Crystal & Space group & Case & experiment & Method & Result \\
\hline
Cu3SbSe4 & P-43m & I substituting for Se, 1 in 16 & - & DFT-r2SCAN & lattice constant a 5.701 Å; mean distance from the doped site to its 4 nearest neighbours 2.780 Å; change in volume per atom 2.290 % \\
NiCd3 & Pm-3m & Au substituting for Cd, 16.7% Au & - & DFT-PBEsol & lattice constant a 4.063 Å; mean distance from the doped site to its 12 nearest neighbours 2.873 Å \\
ZrIrAs & P31m, no. 157 & - & - & DFT-r2SCAN & lattice constant a 6.604 Å; lattice constant c 3.982 Å \\
Y3Ru4Bi & C2/m, no. 12 & - & - & DFT-r2SCAN & lattice constant a 8.260 Å; lattice constant b 4.771 Å; lattice constant c 8.216 Å; density 9.576 g/cm³; mean distance to the nearest neighbour 2.843 Å; mean distance from Bi to its 8 nearest neighbours 2.894 Å \\
Ti3Ta4VC4 & P3m1, no. 156 & substitutional Hf impurity at the Ti site (Hf_Ti) (site 1 of 3), substituted fraction x = 1/12 & - & DFT-r2SCAN & lattice constant a 3.068 Å; lattice constant c 19.56 Å; mean distance from the doped site to its 3 nearest neighbours 2.250 Å; change in volume per atom 0.735 % \\
cubic BaSnO3 & - & substitutional P impurity at the Sn site (PSn), substituted fraction x = 1/8 & - & DFT-PBEsol & lattice constant a 4.144 Å; mean distance from the doped site to its 6 nearest neighbours 1.941 Å; change in volume per atom 1.585 % \\
NaAgF4 & Fmmm & K substituting for Na, 1 in 4 & - & DFT-r2SCAN & lattice constant a 7.882 Å; lattice constant b 7.897 Å; lattice constant c 10.67 Å; mean distance from the doped site to its 8 nearest neighbours 2.597 Å; change in volume per atom 6.268 % \\
CaY2Au2CuIn3 & Cm, no. 8 & substitutional Pt impurity at the Au site (PtAu), substituted fraction x = 1/6 & - & DFT-r2SCAN & lattice constant a 7.722 Å; lattice constant b 13.36 Å; lattice constant c 3.865 Å; mean distance from the doped site to its 9 nearest neighbours 2.966 Å; change in volume per atom -0.523 % \\
Sr2CaNbO6 & P21/c, no. 14 & - & - & DFT-r2SCAN & lattice constant a 5.805 Å; lattice constant b 5.968 Å; lattice constant c 10.09 Å \\
CdIn2O4 & I41/amd, no. 141 & substitutional Ag impurity at the In site (AgIn), substituted fraction x = 1/8 & - & DFT-r2SCAN & lattice constant a 6.521 Å; lattice constant c 9.214 Å; mean distance from the doped site to its 6 nearest neighbours 2.208 Å; change in volume per atom -0.167 % \\
YSc2N3 & Pmmn, no. 59 & substitutional C impurity at the N site (CN) (next to 4 Sc and 2 Y), C doping level: 2.78% & - & DFT-r2SCAN & lattice constant a 3.268 Å; lattice constant b 4.665 Å; lattice constant c 9.862 Å; mean distance from the doped site to its 6 nearest neighbours 2.339 Å; change in volume per atom 0.335 % \\
1T-TiTe2 & - & - & a = 3.79, c = 6.45 Å (CdI2 type) & r2SCAN+D3(BJ) & lattice constant a 3.776 Å; lattice constant c 6.564 Å \\
Ta5Nb2MoC8 & C2/m & Sc substituting for Ta (site 1 of 4), 1 in 10 & - & DFT-r2SCAN & lattice constant a 10.93 Å; lattice constant b 6.308 Å; lattice constant c 6.312 Å; mean distance from the doped site to its 6 nearest neighbours 2.266 Å; change in volume per atom 0.385 % \\
Ge8Si5C3 & Cm, no. 8 & - & - & DFT-r2SCAN & lattice constant a 6.355 Å; lattice constant b 3.669 Å; lattice constant c 24.32 Å \\
YMnPt6 & P4/mmm, no. 123 & substitutional Cu impurity at the Pt site (CuPt) (next to 4 Mn and 8 Pt), substituted fraction x = 1/24 & - & DFT-r2SCAN & lattice constant a 4.015 Å; lattice constant c 7.956 Å; mean distance from the doped site to its 12 nearest neighbours 2.751 Å; change in volume per atom -0.533 % \\
Co3NiGe8 & C2, no. 5 & - & - & DFT-r2SCAN & lattice constant a 5.636 Å; lattice constant b 10.78 Å; lattice constant c 5.626 Å \\
Hf3Zr2S6Se4 & P3m1, no. 156 & - & - & r2SCAN+D3(BJ) & lattice constant a 3.694 Å; lattice constant c 29.97 Å \\
Hf2TaIr & P4/mmm, no. 123 & substitutional Ni impurity at the Ir site (NiIr), substituted fraction x = 1/8 & - & DFT-r2SCAN & lattice constant a 3.258 Å; lattice constant c 6.960 Å; mean distance from the doped site to its 8 nearest neighbours 2.802 Å; change in volume per atom -0.408 % \\
Pd9CuSn2 & P4/mmm, no. 123 & substitutional Ga impurity at the Sn site (GaSn), substituted fraction x = 1/4 & - & DFT-r2SCAN & lattice constant a 3.985 Å; lattice constant c 11.48 Å; mean distance from the doped site to its 12 nearest neighbours 2.773 Å; change in volume per atom -1.436 % \\
ordered Cd0.25Zn0.75Se & Amm2, no. 38 & - & - & DFT-r2SCAN & lattice constant a 4.077 Å; lattice constant b 8.187 Å; lattice constant c 11.60 Å \\
NiAs-type TiS & - & - & a = 3.299, c = 6.38 Å (NiAs type), density = 4.46 g/cm³ & DFT-r2SCAN & lattice constant a 3.267 Å; lattice constant c 6.416 Å; density 4.476 g/cm³; mean distance to the nearest neighbour 2.476 Å; shortest distance between two atoms 2.476 Å \\
NiAs-type AlAs & - & substitutional Re impurity at the Al site (ReAl), substituted fraction x = 1/36 & - & DFT-r2SCAN & lattice constant a 3.768 Å; lattice constant c 5.870 Å; mean distance from the doped site to its 6 nearest neighbours 2.575 Å; change in volume per atom -0.177 % \\
PdAuBi6 & R-3, no. 148 & - & - & DFT-r2SCAN & lattice constant a 7.042 Å; lattice constant c 15.83 Å \\
CaThI6 & C2/m & - & - & r2SCAN+D3(BJ) & lattice constant a 7.620 Å; lattice constant b 13.01 Å; lattice constant c 7.607 Å; density 4.804 g/cm³; mean distance to the nearest neighbour 3.073 Å; β of the conventional cell 108.6 ° \\